First-principles data

We ran TPSS on InAuNi2 in Fm-3m and found that its density of states within about 0.4 eV of the Fermi level is 0.628 states/eV per atom.
When W3TaS7Se in Cm is calculated with SG4, the density of states within about 0.4 eV of the Fermi level is 0.269 states/eV per atom.
When a neutral vacant In site (next to 3 Ag, 3 Au, 3 In and 2 Ni) in In2AgAuNi in P3m1 (30-atom cell) is calculated with DFT (PBEsol), the density of states within about 0.4 eV of the Fermi level is 0.507 states/eV per atom.
We ran rVV10 on Nb substituting for Zr (site 1 of 2) in HfZrSe2Te2 in P3m1 (1 in 6) and found that its density of states within about 0.4 eV of the Fermi level is 0.360 states/eV per atom.
When a Ni-for-Co substitution in Zn2CoTi3 in P4/mmm (1 in 4) is calculated with PBEsol+SOC, the density of states within about 0.4 eV of the Fermi level is 1.025 states/eV per atom, the net spin moment of the cell is 0.570 μB, the largest spin moment on one atom is 0.541 μB and the largest orbital moment on one atom, in size is 0.023 μB.
We ran DFT (r2SCAN) on Al5Zn2Ba in Immm and found that its density of states within about 0.4 eV of the Fermi level is 0.274 states/eV per atom.
When a Zn-for-Ag substitution (4-fold site) in Al4Ag6Y in P-6m2 (1 in 18) is calculated with hybrid DFT (HSE06), the density of states within about 0.4 eV of the Fermi level is 0.260 states/eV per atom.
We ran DFT (LDA) on a Ga-for-B substitution in Ta3B2 in P4/mbm (25% Ga) (remark: doubtful: the average over energy may be far from the value at the Fermi level itself, and can even change the other way) and found that its density of states within about 0.4 eV of the Fermi level is 0.337 states/eV per atom.
We ran hybrid DFT (HSE06) on a neutral vacant K site in TlKTe5 in Cm (28-atom cell) and found that its density of states within about 0.4 eV of the Fermi level is 0.331 states/eV per atom.
We ran hybrid DFT (HSE06) on AlCo4La in P-6m2 (remark: doubtful: the cell isn't fully relaxed) and found that its density of states within about 0.4 eV of the Fermi level is 0.509 states/eV per atom, its spin polarisation near the Fermi level is -28.79 % and its largest spin moment on one atom is 2.195 μB.
When Al5Si in P31m is calculated with optB88-vdW, the density of states within about 0.4 eV of the Fermi level is 0.432 states/eV per atom.
We ran SCAN+rVV10 on a Ga-for-Co substitution in D019 Co3W in P63/mmc (5.56% Ga) and found that its density of states within about 0.4 eV of the Fermi level is 0.614 states/eV per atom, its spin polarisation near the Fermi level is 10.15 %, its net spin moment of the cell is 8.214 μB and its largest spin moment on one atom is 0.856 μB.
When the neutral Bi self-interstitial in BiBa4Se2 in I41/amd (28-atom cell) is calculated with AM05, the density of states within about 0.4 eV of the Fermi level is 0.409 states/eV per atom.
We ran DFT (r2SCAN) on an Y-for-La substitution in ScLaC in Pmmn (1 in 12) and found that its density of states within about 0.4 eV of the Fermi level is 0.800 states/eV per atom.
We ran HISS on a neutral Y vacancy in Y2Pt2In3 in C2/m (28-atom cell) and found that its density of states within about 0.4 eV of the Fermi level is 0.445 states/eV per atom.
We ran optB88-vdW on a neutral Ir antisite on the Mn site in Ir5MnMg2B2 in P4/mbm (40-atom cell) (remark: not the ground state) and found that its density of states within about 0.4 eV of the Fermi level is 0.409 states/eV per atom, its spin polarisation near the Fermi level is 32.93 %, its net spin moment of the cell is 7.675 μB and its largest spin moment on one atom is 2.874 μB.
We ran DFT (PBEsol) on a Bi-for-Ti substitution (next to 2 C and 4 N) in HfTiCN in Pmm2 (1 in 8) and found that its density of states within about 0.4 eV of the Fermi level is 0.251 states/eV per atom.
We ran vdW-DF-C09 on a W-for-Co substitution in CsCl-type cobalt monosilicide (1 in 16) and found that its density of states within about 0.4 eV of the Fermi level is 0.693 states/eV per atom, its spin polarisation near the Fermi level is -17.37 %, its net spin moment of the cell is 5.273 μB and its largest spin moment on one atom is 0.663 μB.
We ran DFT (r2SCAN) on an Ag-for-Co substitution in Co3Si in P63/mmc (1 in 18) and found that its density of states within about 0.4 eV of the Fermi level is 1.096 states/eV per atom.
When a Ge-for-Al substitution (site 4 of 6) in Al6Ni3Co2Rh in P4mm (1 in 24) is calculated with DFT (r2SCAN), the density of states within about 0.4 eV of the Fermi level is 0.393 states/eV per atom, the spin polarisation near the Fermi level is 8.14 % and the largest spin moment on one atom is 0.701 μB.
We ran DFT (PBEsol) on CoBaSi in P4/nmm and found that its density of states within about 0.4 eV of the Fermi level is 0.725 states/eV per atom, its spin polarisation near the Fermi level is -1.90 % and its largest spin moment on one atom is 0.022 μB.
When a neutral Zn vacancy in RhZnSb in F-43m (24-atom cell) is calculated with optB88-vdW, the density of states within about 0.4 eV of the Fermi level is 0.566 states/eV per atom.
We ran DFT (PBEsol) on a neutral vacant Ag site (site 6 of 7) in Sn3Ag12Au in Amm2 (32-atom cell) and found that its density of states within about 0.4 eV of the Fermi level is 0.297 states/eV per atom.
We ran hybrid DFT (HSE06) on a Cu-for-Pt substitution in AuPd6Pt in P4/mmm (1 in 4) and found that its density of states within about 0.4 eV of the Fermi level is 1.022 states/eV per atom.
When an Al-for-Ge substitution (site 1 of 8) in MoNb2TaGe8 in Pm (1 in 16) is calculated with DFT (PBEsol), the density of states within about 0.4 eV of the Fermi level is 0.532 states/eV per atom.
When a Ge-for-Ga substitution (site 3 of 3) in Ga6Ni6Hf in C2/m (1 in 12) is calculated with r²SCAN+SOC, the density of states within about 0.4 eV of the Fermi level is 0.577 states/eV per atom.
We ran DFT (r2SCAN) on a Si-for-Ge substitution in Y4Ge2N in I4/mmm (1 in 10) and found that its density of states within about 0.4 eV of the Fermi level is 0.577 states/eV per atom.
When a neutral vacant Al site (site 1 of 3) in Al3Ru4Mo in P4/mmm (32-atom cell) is calculated with DFT (r2SCAN), the density of states within about 0.4 eV of the Fermi level is 0.530 states/eV per atom.
When a neutral vacant Se site in Y8GeSe3S3 in R-3m (30-atom cell) is calculated with HISS, the density of states within about 0.4 eV of the Fermi level is 0.373 states/eV per atom.
When Ru6Sc2B in Fm-3m is calculated with hybrid DFT (HSE06), the density of states within about 0.4 eV of the Fermi level is 0.791 states/eV per atom.
We ran optB88-vdW on Nb2Pt2Ag5Pd3 in Cm and found that its density of states within about 0.4 eV of the Fermi level is 0.659 states/eV per atom.
We ran HISS on CrTaHfN3 in C2/m and found that its density of states within about 0.4 eV of the Fermi level is 0.188 states/eV per atom, its spin polarisation near the Fermi level is 18.56 % and its largest spin moment on one atom is 3.229 μB.